{"compound": "SrNiCuSi", "space_group": "P6₃mc, no. 186", "system": "+1.6% axial strain along [112̄0] at fixed cross-section", "method": "DFT-PBEsol", "average DOS within approximately ±0.2 eV of the Fermi level [states/eV per atom]": 0.457, "strain energy [meV per atom]": 2.483, "uniaxial normal stress (compression negative) [GPa]": 2.769}